Computed values

crystal  symmetry  functional  result  experiment
HfSi₆C₃Ge₄  Cm, no. 8  DFT (PBEsol)  density 5.322 g/cm³; mean distance to the nearest neighbour 2.125 Å; lattice constant a 10.92 Å; lattice constant b 3.058 Å; lattice constant c 12.59 Å; β of the conventional cell 92.54 °  -
Ge₂C₃  Imm2, no. 44  r2SCAN+rVV10  density 5.422 g/cm³; mean distance to the nearest neighbour 1.844 Å; lattice constant a 2.750 Å; lattice constant b 2.833 Å; lattice constant c 28.51 Å; mean distance from the Ge site to its first shell of neighbours 2.282 Å  -
Zn5HgSe3Te3  P3m1  DFT (PBEsol)  density 6.051 g/cm³; mean distance to the nearest neighbour 2.519 Å; lattice constant a 4.192 Å; lattice constant c 20.68 Å; mean distance from the Zn site to its 4 nearest neighbours 2.556 Å  -
TiMo₄In  F-43m, no. 216  r2SCAN meta-GGA  density 8.816 g/cm³; mean distance to the nearest neighbour 2.774 Å; lattice constant a 7.439 Å; mean distance from the Mo site to its 6 nearest neighbours 2.630 Å  -
Au₃SbO₄  P-43n, no. 218  r2SCAN meta-GGA  density 10.43 g/cm³; mean distance to the nearest neighbour 2.093 Å; lattice constant a 6.277 Å  -
V₂In₂C  P6₃/mmc, no. 194  DFT (PBEsol)  density 7.522 g/cm³; mean distance to the nearest neighbour 2.348 Å; lattice constant a 3.052 Å; lattice constant c 18.80 Å; mean distance from the V site to its 3 nearest neighbours 2.033 Å  -
W₂Ta₂S₅Te₃  P3m1, no. 156  r2SCAN+D3(BJ)  density 8.258 g/cm³; mean distance to the nearest neighbour 2.521 Å; lattice constant a 3.372 Å; lattice constant c 26.00 Å; mean distance from the Ta site to its 6 nearest neighbours 2.606 Å  -
AsSb  P21/m  r2SCAN+D3(BJ)  density 5.537 g/cm³; mean distance to the nearest neighbour 2.606 Å; lattice constant a 4.599 Å; lattice constant b 3.845 Å; lattice constant c 6.672 Å; β of the conventional cell 91.25 °  AsSb (hexagonal, R-3m): density 6 g/cm³ (298 K)
Zr2FeAu  Pmc21  r2SCAN meta-GGA  density 9.817 g/cm³; mean distance to the nearest neighbour 2.598 Å; lattice constant a 4.289 Å; lattice constant b 5.619 Å; lattice constant c 6.109 Å; mean distance from the Fe site to its 11 nearest neighbours 2.867 Å  -
MnNi2P  P4/mmm  r2SCAN meta-GGA  density 7.545 g/cm³; mean distance to the nearest neighbour 2.509 Å; lattice constant a 3.548 Å; lattice constant c 3.555 Å; mean distance from the P site to its 12 nearest neighbours 2.510 Å  -
SnPtNi₆  P4/mmm, no. 123  r2SCAN meta-GGA  density 11.29 g/cm³; mean distance to the nearest neighbour 2.560 Å; lattice constant a 3.663 Å; lattice constant c 14.60 Å; mean distance from the Pt site to its 12 nearest neighbours 2.568 Å  -
Ga2BAs2Sb  P3m1  r2SCAN meta-GGA  density 5.451 g/cm³; mean distance to the nearest neighbour 2.320 Å; lattice constant a 3.894 Å; lattice constant c 19.57 Å; mean distance from the B site to its 4 nearest neighbours 2.291 Å  -